Hafnium-site scandium in t-HfO$_{2}$ was studied in DD-RSH-CAM, where its off-centre displacement of the Sc atom at charge +1 equals 0.17 angstrom.